Calculated properties

1. As2O5 [Fdd2, No. 43]: MACE-MPA-0 (machine-learned potential) enthalpy of formation -1.14 eV/atom [experiment: As2O5 (P212121): formation enthalpy = -920.1 kJ/mol (298 K)]